Computed values

Q: What does r2SCAN meta-GGA give for In2GeSiO7 (space group Cm, No. 8) (under biaxial strain of +2% in the (010) plane)?
A: The calculated lowest direct bandgap is 3.047 eV.

Q: What does HSE06@PBE give for BiNbBr8 (space group C2/m, No. 12) (under biaxial strain of +0.75% in the (001) plane)?
A: The calculated lowest direct bandgap is 1.417 eV.

Task: estimate the HSE06@PBE result for GeSiC2 (space group P3m1).
Answer: calculated lowest direct bandgap 4.139 eV

Q: What does PBE0@PBE give for Nb2O5 (space group I4/mmm, No. 139)?
A: The calculated lowest direct bandgap is 3.580 eV.
Experimentally, Nb2O5 (orthorhombic, Pbam) has a band gap of 3.5 eV.

Q: What does r2SCAN meta-GGA give for Cd3SSeTe (space group P3m1, No. 156) (under biaxial strain of +1.5% in the (0001) plane)?
A: The calculated lowest direct bandgap is 0.497 eV.

Task: estimate the PBE0 result for alpha-CsCl (space group Pm-3m) (+1.5% biaxial strain in the (001) plane, other dimensions held).
Answer: calculated lowest direct bandgap 6.911 eV
When unstrained CsCl (CsCl type, Pm-3m) is measured, the band gap is 8.3 eV (mostly low-temperature values).

Task: estimate the DFT (PBE) result for Cd4Mg3ZnTe8 (space group I-4m2, No. 119) (pressure: 0.5 GPa).
Answer: calculated lowest direct bandgap 1.238 eV

Task: estimate the B3LYP result for SnGeS2Se2 (space group Pm, No. 6) (uniaxial [001] strain of +1.6%).
Answer: calculated lowest direct bandgap 1.518 eV

Task: estimate the r2SCAN meta-GGA result for α-NaOH.
Answer: calculated lowest direct bandgap 3.762 eV

Q: What does PBE0@PBE give for HTaO3 (space group R-3, No. 148)?
A: The calculated lowest direct bandgap is 5.425 eV.

Task: estimate the RPBE result for Cs2Ca2Cl5Br (space group Cmmm, No. 65).
Answer: calculated lowest direct bandgap 5.388 eV

Q: What does DFT (PBE) give for Cd5S4Se (space group Imm2, No. 44) (uniaxial [001] strain of -2.4%)?
A: The calculated lowest direct bandgap is 1.153 eV.

Task: estimate the PBEsol0 result for Sb4Se3Te3 (space group Pm) (-1% uniaxial strain along [100]).
Answer: calculated lowest direct bandgap 1.517 eV

Task: estimate the HSE06 hybrid DFT result for SnSi4Ge11 (space group Pm, No. 6).
Answer: calculated lowest direct bandgap 0.664 eV

Q: What does HSE06 hybrid DFT give for CuInO2 (space group Pna21, No. 33) (pressure: 8 GPa)?
A: The calculated lowest direct bandgap is 1.607 eV.

Q: What does PBE+D3(BJ) give for WSTe (space group P-3m1, No. 164)?
A: The calculated lowest direct bandgap is 1.520 eV.

Q: What does HSE06@PBE give for a 2D sheet of MoSe2 (biaxial in-plane strain ε = +2.25%)?
A: The calculated lowest direct bandgap is 1.636 eV.

Task: estimate the GW (G0W0@PBE) result for antifluorite Li2Te.
Answer: calculated lowest direct bandgap 4.573 eV

Q: What does HSE06@PBE give for K3NaSe2O8 (space group P-3m1, No. 164) (at the lattice parameters of K3NaS2O8)?
A: The calculated lowest direct bandgap is 6.186 eV.

Q: What does PBE0@PBE give for SnBi2Sb2Te7 (space group P3m1, No. 156) (under biaxial strain of +2.4% in the (0001) plane) (remark: doubtful: the step to a band edge, which was taken from another method's bands, may not hold here)?
A: The calculated lowest direct bandgap is 0.638 eV.

Q: What does PBE+D3(BJ) give for Al2AsSb (space group P-4m2, No. 115)?
A: The calculated lowest direct bandgap is 0.705 eV.

Q: What does HSE06+D3(BJ) give for CdZnSeTe (space group P3m1, No. 156)?
A: The calculated lowest direct bandgap is 1.555 eV.

Q: What does revPBE give for Ga2AlAs3 (space group Imm2) (+2% biaxial strain in the (001) plane, other dimensions held)?
A: The calculated lowest direct bandgap is 0.715 eV.

Q: What does r2SCAN meta-GGA give for CaSrZr2O6 (space group Cmmm, No. 65)?
A: The calculated lowest direct bandgap is 3.912 eV.

Task: estimate the HSE03 result for BaCaTi2O6 (space group I-42m, No. 121) (under biaxial strain of +2.4% in the (100) plane).
Answer: calculated lowest direct bandgap 3.204 eV

Q: What does HSE06@PBE give for BaZnF4 (space group Cmc21) (-0.5% uniaxial strain along [100])?
A: The calculated lowest direct bandgap is 7.177 eV.

Q: What does HSE06 hybrid DFT give for CuScSiO4 (space group I212121) (at 3 GPa)?
A: The calculated lowest direct bandgap is 3.206 eV.

Q: What does GW (G0W0@PBE) give for HfZrGe2O8 (space group I-4, No. 82)?
A: The calculated lowest direct bandgap is 5.909 eV.

Task: estimate the HSEsol result for PbZrN2 (space group P3m1, No. 156).
Answer: calculated lowest direct bandgap 1.627 eV

Q: What does HSE06@PBE give for Ga2SeS (space group R3m, No. 160) (pressure: 3 GPa)?
A: The calculated lowest direct bandgap is 1.926 eV.

Q: What does PW91 give for Ge5Si3 (space group P3m1, No. 156) (uniaxial [11-20] strain of +1%)?
A: The calculated lowest direct bandgap is 0.187 eV.

Task: estimate the r2SCAN meta-GGA result for a 2D sheet of Hf2ZrTiN4Br4 (biaxial in-plane strain ε = +1.5%).
Answer: calculated lowest direct bandgap 1.674 eV